* ZrSi2 (Cmcm), Ti on Zr's site: r2SCAN Bader charge of Ti 1.32 e, magnetic moment of Ti 0 μB, relaxation volume -6.5 Å³, shortest Ti-Si distance 2.67 Å
* hydroxylated anatase TiO2(001) surface (4.7 terminal OH/nm²), surface Ti atom (bonded to 5 O, and to N of the adsorbate; 1.5 Å below the adsorbate-free surface's top heavy atom; one of 2 alike) beside intact adsorbed Hf(NMe2)4, at a coverage of 0.78/nm²: r²SCAN on r²SCAN+rVV10 geometries (remark: the real surface's full reconstruction is left out; at best metastable, as a reacted form is lower; less sure, as electrons probably drifted into a level that the hole pulls down) Bader charge of Ti (with the core hole, counting its charge) 2.04 e
* Ir (No. 225), (111) cleavage through a layer of substitutional Ti on Ir sites, 3.91 Ti atoms/nm² (1 per 4 primitive surface cells), charge-neutral supercell, cleaved between atomic layers 2.22 Å apart, Ti on the relaxed cleavage surface: r2SCAN Bader charge of Ti 1.58 e, shortest Ti-Ir distance 2.718 Å, height of Ti above the outermost host atom 0.08 Å
* clean TiN(100) slab, surface Ti atom (bonded to 5 N, and to F of the adsorbate; 0.1 Å below the adsorbate-free surface's top heavy atom; one of 2 alike) beside intact adsorbed CH2F2, at a coverage of 0.86/nm²: r²SCAN on r²SCAN+rVV10 geometries Bader charge of Ti (ground state) 1.83 e, Bader charge of Ti (with the core hole, counting its charge) 1.46 e
* 4H-SiC (P63mc), P on C's site next to Ti on Si's site, 4H polytype, charge +1, on the C site with 4 Si at 1.89 Å and the Si site with 4 C at 1.88 to 1.89 Å, atom: Ti with 4 C at 1.98 to 2.31 Å, 1 P at 2.39 Å and 3 Si at 2.64 Å, part of the defect: r2SCAN Bader charge of Ti (ground state) 1.69 e
* W (No. 223), vacancy-assisted Ti migration, substituting for W, as a complex with a vacant W site: r2SCAN Bader charge of Ti (at the transition state) 1.20 e, magnetic moment of Ti (at the transition state) 0 μB, relaxation volume (at the transition state) -6.3 Å³, shortest Ti-W distance (at the transition state) 2.51 Å
* clean C54-TiSi2(001) slab, surface Ti atom (bonded to 8 Si, and to F of the adsorbate; 0.1 Å above the adsorbate-free surface's top heavy atom; one of 2 alike) beside intact adsorbed TiF4, at a coverage of 0.64/nm²: r²SCAN on r²SCAN+rVV10 geometries (remark: the thin slab distorts; the surface is metastable, as it has a lower form) Bader charge of Ti (ground state) 1.42 e, Bader charge of Ti (with the core hole, counting its charge) 1.01 e
* clean (0001)-oriented α-Al2O3 surface, Ti atom (bonded to 4 O, and to 3 O of the surface) of intact adsorbed Ti(OMe)4, at a coverage of 0.73/nm²: r²SCAN on r²SCAN+rVV10 geometries (remark: less sure, as electrons probably drifted into a level that the hole pulls down) Bader charge of Ti (with the core hole, counting its charge) 2.03 e, adsorbate's gain of Bader electrons with the core hole (which overstates the charge transfer) 0.54
* unfunctionalized (10-10) face of ZnO in the wurtzite structure, Ti atom (in C9H21O3Ti; bonded to 3 O, and to 2 O and Zn of the surface) of the adsorbed product of the step Ti(OiPr)4 → Ti(OiPr)3* + OiPr*, at a coverage of 0.75/nm²: r²SCAN on r²SCAN+rVV10 geometries (remark: the product may have lower forms; less sure, as electrons probably drifted into a level that the hole pulls down) Bader charge of Ti (with the core hole, counting its charge) 2.00 e, adsorbate's gain of Bader electrons with the core hole (which overstates the charge transfer) 0.64
* HfZrO4 (Pc), Ti on Hf's site next to Y on Zr's site, polar orthorhombic phase, Hf and Zr in alternate (001) planes, charge -1, atom: Ti with 7 O at 1.87 to 2.43 Å, part of the defect: r2SCAN Bader charge of Ti (ground state) 2.31 e
* Ru(0001) (clean surface), Ti atom (bonded to 4 O) of intact adsorbed Ti(OiPr)4, at a coverage of 0.63/nm²: r²SCAN on r²SCAN+rVV10 geometries Bader charge of Ti (ground state) 2.12 e, Bader charge of Ti (with the core hole, counting its charge) 1.77 e, adsorbate's gain of Bader electrons with the core hole (which overstates the charge transfer) 1.13
* single Ti impurity in carbon-doped silicon oxide (SiCOH) with 25% CH2 bridging, q = 0, cell-to-cell mean: r2SCAN (remark: the glass is a bond-switching model) Bader charge of Ti (at the start of migration) 1.42 e, net spin moment (at the start of migration) 2 μB, distance from Ti to its nearest atom (at the start of migration) 1.82 Å, strain energy of the glass (at the start of migration) 5.82 eV